r2SCAN gives MgRu2Sb (magnesium ruthenium antimonide) [Fm-3m, #225] a unscreened plasma energy of free electrons of 5.73 eV, a lowest plasmon of 1.36 eV, a width of clear window above plasmon of 0.00 eV, a sunlight absorbed by an opaque piece of 47 %, a daylight through a 10 nm film of 26 % and a mean interband ε2 from 800 to 2500 nm of 3.1. r2SCAN predicts that intermetallic HfNb2Sn [P4/mmm, #123] has a unscreened plasma energy of free electrons of 4.23 eV, a least unscreened plasma energy over polarisations of 4.16 eV, a lowest plasmon of 18.76 eV, a sunlight absorbed by an opaque piece of 40 %, a daylight through a 10 nm film of 17 % and a width of hyperbolic range of 0.00 eV. r2SCAN predicts that ScPtSi2 [Cmcm] has a unscreened plasma energy of free electrons of 4.32 eV, a least unscreened plasma energy over polarisations of 2.90 eV, a lowest plasmon of 18.24 eV, a sunlight absorbed by an opaque piece of 45 %, a daylight through a 10 nm film of 29 % and a width of hyperbolic range of 0.00 eV. r2SCAN predicts that Ca2Pd4As3P [P-4m2, #115] has a unscreened plasma energy of free electrons of 4.05 eV, a least unscreened plasma energy over polarisations of 3.09 eV, a lowest plasmon of 15.03 eV, a plasmonic quality −ε1/ε2 at 633 nm of 0.94, a sunlight absorbed by an opaque piece of 39 % and a daylight through a 10 nm film of 48 %. r2SCAN predicts that intermetallic Sr3Zn11 [Immm, #71] has a unscreened plasma energy of free electrons of 4.15 eV, a least unscreened plasma energy over polarisations of 3.75 eV, a lowest plasmon of 11.08 eV, a plasmonic quality −ε1/ε2 at 633 nm of 0.69, a sunlight absorbed by an opaque piece of 29 % and a daylight through a 10 nm film of 23 %. r2SCAN gives YNi4B (yttrium nickel boride) [P6/mmm, #191] a unscreened plasma energy of free electrons of 3.65 eV, a least unscreened plasma energy over polarisations of 2.85 eV, a lowest plasmon of 12.03 eV, a plasmonic quality −ε1/ε2 at 633 nm of 0.26, a sunlight absorbed by an opaque piece of 37 % and a daylight through a 10 nm film of 21 %. r2SCAN predicts that Ti3CO3 [P21/m] has a unscreened plasma energy of free electrons of 2.04 eV, a least unscreened plasma energy over polarisations of 1.23 eV, a lowest plasmon of 12.45 eV, a plasmonic quality −ε1/ε2 at 633 nm of 0.20, a sunlight absorbed by an opaque piece of 54 % and a daylight through a 10 nm film of 64 %. r2SCAN gives intermetallic ZrPt5Ga [P4/mmm, #123] a unscreened plasma energy of free electrons of 4.38 eV, a least unscreened plasma energy over polarisations of 3.31 eV, a lowest plasmon of 12.93 eV, a sunlight absorbed by an opaque piece of 44 %, a daylight through a 10 nm film of 10 % and a width of hyperbolic range of 0.00 eV. r2SCAN gives intermetallic CaPt2Ga2 [P4/nmm, #129] a unscreened plasma energy of free electrons of 4.21 eV, a least unscreened plasma energy over polarisations of 3.45 eV, a lowest plasmon of 13.78 eV, a plasmonic quality −ε1/ε2 at 633 nm of 0.79, a sunlight absorbed by an opaque piece of 33 % and a daylight through a 10 nm film of 31 %. r2SCAN+rVV10 gives BiP (bismuth phosphide) [C2/m, #12] a unscreened plasma energy of free electrons of 4.55 eV, a least unscreened plasma energy over polarisations of 0.75 eV, a lowest plasmon of 15.70 eV, a sunlight absorbed by an opaque piece of 44 %, a daylight through a 10 nm film of 23 % and a width of hyperbolic range of 1.30 eV. r2SCAN predicts that intermetallic CePd6Bi [P4/mmm, #123] has a unscreened plasma energy of free electrons of 3.02 eV, a least unscreened plasma energy over polarisations of 1.94 eV, a lowest plasmon of 21.34 eV, a sunlight absorbed by an opaque piece of 44 %, a daylight through a 10 nm film of 20 % and a width of hyperbolic range of 0.00 eV. r2SCAN gives TiRhIrCu [F-43m] a unscreened plasma energy of free electrons of 4.82 eV, a lowest plasmon of 9.60 eV, a sunlight absorbed by an opaque piece of 40 %, a daylight through a 10 nm film of 16 % and a mean interband ε2 from 800 to 2500 nm of 34.